DFT results

Within ωB97M-V//ωB97X-D3(BJ), the gas-phase dissociation TeH(NEtMe)⁺ → Te(NEtMe) + H⁺ (remark: not checked against measurements; the ion is at best metastable) is found to have a dissociation energy at 0 K of 8.55 eV.

Within TASK on r2SCAN geometries, GaN:Sn (P6₃mc) with [Sn] = 6.1×10²⁰ cm⁻³ (1.39% of Ga sites) (periodic neutral impurities, r2SCAN lattice of the undoped host, spin-orbit coupling neglected) (remark: not checked against measurements) is found to have a number of free electrons per dopant of 1.

Within r2SCAN, N impurity at the fcc-Cu Σ13(320)[001] STGB (0.69 nm² per solute atom) (remark: not checked against measurements) is found to have a free-surface segregation energy from an interstitial site in bulk Cu (negative if bound) (solute at its most stable site on either fracture surface) of -1.21 eV.

the gas-phase reaction Hf(nPr)(NMe2)3 → Hf(NMe2)3 + nPr was studied in PBE0-D3(BJ), where its Hf-C distance to the leaving ligand in the reactant equals 2.248 Å, its total Wiberg-Mayer bond order to the leaving ligand equals 0.77, its relaxed force constant of the bond that breaks equals 170 N/m, its Bader charge on the leaving ligand in the reactant equals -0.60 e and its electronic dissociation energy to unrelaxed fragments equals 358 kJ/mol.

Within r2SCAN + T-matrix and Boltzmann transport, Fe on Ga's site in β-Ga2O3 (C2/m) (octahedral Ga site, neutral, 5 unpaired electrons, 1e20 defects/cm³, averaged over directions) (remark: this method missed its lab check; leaves out scattering by the defect's spin or reorientation; the change in the bonds probably reaches beyond the atoms calculated) is found to have a lattice thermal conductivity at 200 K of 31.6 W/(m K), a lattice thermal conductivity at 400 K of 13.3 W/(m K) and a lattice thermal conductivity at 600 K of 8.55 W/(m K).

One NH3 molecule in hydrogenated amorphous Si network (H12Si108) in which 10% of the atoms are H (deepest energy well in a single cell, centered 1.62 Å from the closest atom of the undisturbed matrix, with a closest contact of 1.90 Å between N and Si) was studied in r2SCAN+rVV10 (remark: not checked against measurements; a learned potential made the glass; bonds of the glass change), where its solution energy (from the free gas, negative if bound) equals -1.16 eV and its zero-point correction to the solution energy equals 0.13 eV.

Within ωB97M-V//r2SCAN+rVV10, the reaction N-H* + Hf(NEtMe)4 → N-Hf(NEtMe)3* + HNEtMe (Hf(NEtMe)4 = tetrakis(ethylmethylamido)hafnium) at a full inhibitor layer of acetic acid (bound by AcOH + NH2* → C2H3O2* + NH3; 4.3 per nm²) on amorphous Si3N4 with 4.3 NH2 and 4.3 NH per nm² (1.16 nm² cell) (remark: not checked against measurements; its edge-sharing tetrahedra may be unusually reactive; one patch of a glass that a learned potential made; the slab has a lower form) is found to have a transition-state energy (relative to the separated reactants) of 0.67 eV, a shift of the transition-state energy by the inhibitor (inhibited less uninhibited surface, each at its best site) of 1.48 eV, a reaction energy (from the separated reactants to the adsorbed products) of 0.04 eV and a reaction energy (from the separated reactants to the separated products) of -0.51 eV.

N replacing O (N_O) in tetragonal O4SiZr (I41/amd, tetragonal) (charge -1, atom: O with 1 Si at 1.64 Å and 2 Zr at 2.08 to 2.32 Å, 2.5 Å from the defect) was studied in PBEsol ΔSCF on r2SCAN geometries (remark: such values missed their lab check), where its core-level O 1s binding-energy shift (relative to the perfect crystal) equals -0.61 eV.

Within r2SCAN, the recoil ejection of F from the surface of fluorine-modified silicon (100) (starting surface: clean, p(2×2) asymmetric dimers, amount added: 5.1 atoms/nm²) (T = 0 K, cell area A = 1.18 nm², outward recoil ⊥ surface, outermost F bound to 1 surface Si) is found to have a length of its F-Si bond to the surface (before the kick) of 1.61 Å and a Bader charge of the kicked F (before the kick) of -0.85 e.

Within r2SCAN+rVV10, the reaction F(g) → F(surface) on F-covered Al(100) at a coverage of 18.9 F atoms/nm², starting from the clean surface (lateral cell area of 1.27 nm²) (remark: this method missed its lab check; a rebuilt layer, which a real surface needn't reach) is found to have a mean reaction energy (from zero up to this coverage) of -5.77 eV.

an O3≡Si• dangling bond near the SiO2/Si0.75Ge0.25(001) interface, with the Si0.75Ge0.25 pseudomorphically strained to Si (3.6 Å into the amorphous SiO2 from interface 2, total charge 0, reaction: Si-H + HF → Si-F + H2) was studied in RPBE + transition-state theory with a kT/h prefactor (remark: one path at one site in one model; the products have a lower arrangement; not checked against measurements), where its log10 of the zero-point-corrected reverse rate per second (at 125 °C) equals -18.2 and its log10 of the zero-point-corrected reverse rate per second (at 400 °C) equals -5.3.

Within ωB97M(2)//PBE0-D3(BJ), the gas-phase reaction Y(MeCp)3 + NH3 → Y(MeCp)2(NH2) + MeCpH (remark: not checked against measurements) is found to have a reaction enthalpy at 298 K of 85.1 kJ/mol.

Within transition-state theory on ωB97M-V//r2SCAN+rVV10, the reaction O-H* + MoO2Br2 → O-MoOBr2(OH)* on methylated amorphous SiO2 with 2.8 Si-CH3/nm² and 1.4 OH/nm² (model of SiOCH) (1.45 nm² periodic slab, gas held at 10 Pa) (remark: r2SCAN+rVV10 missed its lab check on sticking probabilities; one patch of a glass that a learned potential made; the slab may have a lower form; with estimated vibrations) is found to have a log10 of the rate constant of the reaction from the adsorbed state in s⁻¹ (250 °C) of 1.2.

Within r2SCAN+rVV10//rev-vdW-DF2, surface-bound CH2CC on PtSi (011) in the b < a < c axis setting, Si-terminated (remark: the same calculation in rev-vdW-DF2 missed its lab check) is found to have a formation energy (against CH4(g) and H2(g)) of 4.33 eV.

the gas-phase dissociation NHiPr → iPr + NH (parent molecule: isopropylaminyl radical) was studied in PBE0-D3(BJ)//ωB97X-D3(BJ) (remark: not checked against measurements), where its bond dissociation energy at 0 K equals 3.26 eV.

Within r2SCAN-D4//ωB97X-D3(BJ), the gas-phase dissociative electron attachment e⁻ + MoCl4 → MoCl3⁻ + Cl (remark: not checked against measurements) is found to have a thermochemical threshold energy at 0 K of 1.35 eV.

tetragonal Li2Sr3 (P42/mnm, tetragonal) (crystal structure from r2SCAN) was studied in r2SCAN + SOC + Boltzmann transport with a constant mean free path (remark: not checked against measurements; the structure isn't fully relaxed), where its transverse orbital magnetoresistance Δρ/ρ (averaged over three axes, with field times mean free path at 100 T nm) equals 9.7 %, its transverse orbital magnetoresistance Δρ/ρ (averaged over three axes, with field times mean free path at 1000 T nm) equals 150 %, its longitudinal orbital magnetoresistance Δρ/ρ (averaged over three axes, with field times mean free path at 100 T nm) equals 5.4 % and its longitudinal orbital magnetoresistance Δρ/ρ (averaged over three axes, with field times mean free path at 1000 T nm) equals 46 %.

Within PBEsol + Boltzmann transport with a constant mean free path, orthorhombic Au3In3Sr (Pmmn, orthorhombic) (r²SCAN geometry, a < b < c setting) (remark: the same calculation in r2SCAN missed its lab check; a component's sign depends on the scattering that is assumed) is found to have an ordinary weak-field Hall coefficient at 295 K (negative if electron-like) (field along a) of 0.758 ×10⁻¹⁰ m³/C, an ordinary weak-field Hall coefficient at 295 K (negative if electron-like) (field along b) of 1.59 ×10⁻¹⁰ m³/C, an ordinary weak-field Hall coefficient at 295 K (negative if electron-like) (field along c) of 1.30 ×10⁻¹⁰ m³/C and an ordinary weak-field Hall coefficient at 295 K (negative if electron-like) (averaged over directions) of 1.21 ×10⁻¹⁰ m³/C.

the surface reaction C2H2* + O* ⟶ CHC* + OH* on the Rh(111) slab was studied in optB88-vdW//rev-vdW-DF2 (remark: not checked against measurements), where its reaction energy (each species adsorbed separately) equals 0.65 eV.

Within PBEsol ΔSCF on r2SCAN+rVV10 geometries, a surface Ru atom (bonded to 6 Al and 4 Ru, and to I of the adsorbate; 0.1 Å above the adsorbate-free surface's top heavy atom; one of 4 alike) beside intact adsorbed SiI4 on bare RuAl(110) (coverage 1.00 per nm²) (remark: its lab check passed, but had no case like this; its calibration, in a metal, may not carry over; at best metastable, as a reacted form is lower) is found to have a core-level Ru 3d5/2 binding energy (from the Fermi level, calibrated to one measured line) of 278.67 eV.

Within ωB97M-V//ωB97X-D3(BJ), the H2CN⁻ + H fragmentation pathway of electron attachment to an isolated CH2=NH molecule (parent molecule: methanimine) (remark: not checked against measurements) is found to have a thermochemical threshold energy at 0 K of 3.20 eV.

Within HSE06, Mg on Hf's site next to N on O's site in monoclinic HfO2 (P21/c) (in its lowest form at each charge) (remark: the supercell may bias an open shell's anisotropy; a charge isn't stable at this strain; not checked against measurements) is found to have a transition level above the valence band top at -2% biaxial strain in the (001) plane (+2/+1) of 2.084 eV.

one Co atom on a perfect, vacancy-free 1T-TiS2 ML sheet (freestanding) was studied in rev-vdW-DF2 on r2SCAN+rVV10 geometries (remark: not checked against measurements), where its barrier to pass through the sheet from where it lands equals 1.71 eV.

orthorhombic Ca3Ga5 (Cmcm, orthorhombic) (r²SCAN geometry, a < b < c setting) was studied in HSE06 + Boltzmann transport with a constant mean free path (remark: the same calculation in r2SCAN missed its lab check; so anisotropic that a polycrystal's value can lie far from the mean), where its apparent carrier density from the size of the mean Hall coefficient at 295 K equals 1.31 ×10²² cm⁻³ and its Hall mobility at 295 K per nm of mean free path equals 1.48 cm²/(V s).

Within PBE0-D3(BJ)//ωB97X-D3(BJ), the gas-phase dissociative ionization e⁻ + Et2S → CH3CHSCH2CH3 + H⁺ + 2 e⁻ (parent molecule: diethyl sulfide) (remark: not checked against measurements) is found to have a thermochemical threshold energy at 0 K of 17.36 eV.

the gas-phase reaction Sn(CH2Ph)Cl3 → SnCl3 + CH2Ph was studied in r2SCAN-D4//PBE0-D3(BJ), where its bond dissociation enthalpy at 298 K equals 202.2 kJ/mol.

the gas-phase reaction AlMe2(StBu) → AlMe2(SH) + Me2C=CH2 was studied in transition-state theory on ωB97M(2)//PBE0-D3(BJ) (remark: not checked against measurements), where its log10 of the high-pressure rate constant in s⁻¹ (200 °C) equals -12.5, its log10 of the high-pressure rate constant in s⁻¹ (300 °C) equals -7.8 and its log10 of the high-pressure rate constant in s⁻¹ (400 °C) equals -4.5.

Within r2SCAN + T-matrix, N replacing P (N_P) in zincblende InP (charge state q = 0) (remark: not checked against measurements) is found to have a resonant phonon-scattering frequency of 2.9 THz.

Vacancy-mediated migration of Na in cubic AlNi (Pm-3m, cubic) (substitutional on the Ni site, paired with V_Ni) was studied in r2SCAN, where its magnetic moment of Na (at the transition state) equals 0.0 μB, its relaxation volume (at the transition state) equals 14.3 Å³, its shortest Na-Al distance (at the transition state) equals 2.59 Å and its shortest Na-Ni distance (at the transition state) equals 2.79 Å.

Within rev-vdW-DF2, TiCl4* + H* → TiCl3* + HCl* on TiN(100) (N/Ti termination) (remark: the saddle is only one stage's, and another may be higher; freeing the products takes more than this barrier; DFT didn't follow the whole path; a reactant or product has no intact minimum) is found to have a Ti-Cl distance in the transition state (breaking bond) of 3.81 Å, a Cl-H distance in the transition state (forming bond) of 1.33 Å, a magnitude of the transition state's imaginary frequency (rigid slab) of 43 cm-1, a net Bader charge on the adsorbate in the transition state of -0.48 e and a zero-point correction to the forward barrier of 0.02 eV.

Within HISS, one added water molecule (whole or as two hydroxyls) in amorphous Ga-Zn oxide (Ga:Zn = 2:1) (at a site beside a void where it rests at charge 0 as two hydroxyls, with O bonded to Ga at 1.87 Å, Zn at 2.06 Å, and O bonded to Ga at 1.88 Å, Zn at 2.05 Å, Fermi level at the conduction band minimum, against water vapour) (remark: a learned potential made the glass; not checked against measurements, and a related check on crystals missed; without dispersion; one site in one model) is found to have a formation energy (charge 0) of -0.81 eV.

the gas-phase dissociative electron attachment e⁻ + SnCl2(NMe2) → SnCl(NMe2) + Cl⁻ was studied in ωB97M-V//ωB97X-D3(BJ) (remark: not checked against measurements), where its thermochemical threshold energy at 0 K equals -1.37 eV.